crystal & space group & theory & magnetisation [T] & spin polarisation at Fermi level [%] \\
\hline
Sr2NiAgN & P4/mmm & r2SCAN & 0.041 & -1 \\